Calculated properties

Formula & Space group & System & Functional & Result \\
\hline
In$_{2}$Al$_{2}$PBi$_{3}$ & Pmm2, orthorhombic & (010) plane strained biaxially by +2.4% & PBEsol & longest distance from Bi to its first shell of neighbours 2.904 Å; strain normal to the (010) plane -1.827 % \\
Bi$_{4}$S$_{3}$Te$_{3}$ & Cm, monoclinic & (100) plane strained biaxially by +1.6% & PBE+D3(BJ) & longest distance from Bi to its first shell of neighbours 3.257 Å; strain normal to the (100) plane -1.842 % \\
Bi$_{2}$Se$_{3}$ & Pnma, orthorhombic & (010) plane strained biaxially by -4.5% & PBE+D3(BJ) & longest distance from Bi to its first shell of neighbours 3.330 Å; strain normal to the (010) plane 4.077 % \\
monoclinic BaBiO3 & C2/m & -1% uniaxial strain along [010] & r2SCAN & longest distance from Bi to its first shell of neighbours 2.308 Å; mean transverse strain 0.277 % \\
TaBiBa$_{2}$O$_{6}$ & Pmm2, orthorhombic & (100) plane strained biaxially by +4.5% & PBE & longest distance from Bi to its first shell of neighbours 2.566 Å; strain normal to the (100) plane -1.751 % \\
BiVS4 & P2/m & +1.5% uniaxial strain along [010] & PBE+D3(BJ) & longest distance from Bi to its first shell of neighbours 2.724 Å; mean transverse strain -0.310 % \\
Sb$_{4}$Bi$_{3}$Br$_{3}$ & C2/m, monoclinic & under an applied pressure of 1 GPa & PBE & longest distance from Bi to its first shell of neighbours 3.196 Å; change in volume -6.604 % \\
BiSeCl & Pnma, orthorhombic & under an applied pressure of 1.5 GPa & PBE & longest distance from Bi to its first shell of neighbours 2.927 Å; change in volume -11.47 % \\
orthorhombic NiBiO$_{3}$ & - & (001) plane strained biaxially by +2% & LDA & longest distance from Bi to its first shell of neighbours 2.563 Å; strain normal to the (001) plane -2.385 % \\
BiVSe4 & Cm & at 0.5 GPa & PBE+D3(BJ) & longest distance from Bi to its first shell of neighbours 2.929 Å; change in volume -1.113 % \\
Bi$_{4}$Nb$_{3}$Ta & Pmm2, orthorhombic & uniaxially strained by +1% along [001] & PBE & longest distance from Bi to its first shell of neighbours 2.899 Å; mean transverse strain -0.300 % \\
Bi$_{2}$Sn$_{2}$Ni$_{3}$ & Cm, monoclinic & (010) plane strained biaxially by -1% & PBEsol & longest distance from Bi to its first shell of neighbours 2.775 Å; strain normal to the (010) plane 0.981 % \\
CuNi3Sn2Bi & Cm & +1% uniaxial strain along [001] & PBEsol & longest distance from Bi to its first shell of neighbours 2.835 Å; mean transverse strain -0.426 % \\
Bi2RuFeO6 & C2/m & at 1.5 GPa & r2SCAN & longest distance from Bi to its first shell of neighbours 2.181 Å; change in volume -1.094 % \\
InBiO$_{3}$ & Pnma, orthorhombic & (001) plane strained biaxially by +2% & PBE & longest distance from Bi to its first shell of neighbours 2.289 Å; strain normal to the (001) plane -1.816 % \\
Bi$_{2}$Sb$_{2}$As$_{3}$Br$_{3}$ & Cm, monoclinic & uniaxially strained by -3.6% along [010] & PBE+D3(BJ) & longest distance from Bi to its first shell of neighbours 2.992 Å; mean transverse strain 1.401 % \\
Bi$_{2}$AgS$_{3}$Br & P2$_{1}$/m, monoclinic & uniaxially strained by -2.4% along [100] & PBEsol & longest distance from Bi to its first shell of neighbours 3.176 Å; mean transverse strain 0.832 % \\
GeBiSbTe4 & P2 & -2.4% biaxial strain in the (001) plane & PBE & longest distance from Bi to its first shell of neighbours 3.394 Å; strain normal to the (001) plane 2.196 % \\
Bi$_{2}$Sb$_{2}$Se$_{3}$Te$_{3}$ & Pm, monoclinic & (001) plane strained biaxially by -1% & PBE+D3(BJ) & longest distance from Bi to its first shell of neighbours 3.150 Å; strain normal to the (001) plane 1.129 % \\
PdBi & Cmc2$_{1}$, orthorhombic & (100) plane strained biaxially by +1.6% & PBEsol & longest distance from Bi to its first shell of neighbours 3.408 Å; strain normal to the (100) plane -2.274 % \\